Calculated properties

With DFT-r2SCAN, we obtain for Pd9AuSb2 in P4/mmm, no. 123 an average partial charge on palladium by Bader partitioning of -0.13 e, an average partial charge on gold by Bader partitioning of -0.21 e and an average partial charge on antimony by Bader partitioning of 0.70 e.
Calculations on rubidium metaborate in R-3c, no. 167 with DFT-r2SCAN yield an average partial charge on rubidium by Bader partitioning of 0.87 e, an average partial charge on boron by Bader partitioning of 2.40 e and an average partial charge on oxygen by Bader partitioning of -1.64 e.
Calculations on FrTlI2 in R-3m, no. 166 with r²SCAN+rVV10 yield an average partial charge on francium by Bader partitioning of 0.81 e, an average partial charge on thallium by Bader partitioning of 0.61 e and an average partial charge on iodine by Bader partitioning of -0.71 e.
Calculations on Y7Ru2Te2 in Imm2, no. 44 with DFT-r2SCAN yield an average partial charge on yttrium by Bader partitioning of 1.33 e, an average partial charge on ruthenium by Bader partitioning of -3.04 e and an average partial charge on tellurium by Bader partitioning of -1.63 e.
Calculations on C-type chromium metaphosphate with r²SCAN+U yield an average partial charge on chromium by Bader partitioning of 2.04 e, an average partial charge on phosphorus by Bader partitioning of 3.91 e and an average partial charge on oxygen by Bader partitioning of -1.53 e.
With DFT-r2SCAN, we obtain for AgZn6Ga12 in R-3 an average partial charge on silver by Bader partitioning of -0.31 e, an average partial charge on zinc by Bader partitioning of 0.05 e and an average partial charge on gallium by Bader partitioning of 0.00 e.
With DFT-r2SCAN, we obtain for MgPd8In2 in C2/m, no. 12 an average partial charge on magnesium by Bader partitioning of 1.61 e, an average partial charge on palladium by Bader partitioning of -0.39 e and an average partial charge on indium by Bader partitioning of 0.77 e.
Calculations on Ti5Si3B in P63/mcm, no. 193 with DFT-r2SCAN yield an average partial charge on titanium by Bader partitioning of 1.27 e, an average partial charge on silicon by Bader partitioning of -1.62 e and an average partial charge on boron by Bader partitioning of -1.50 e.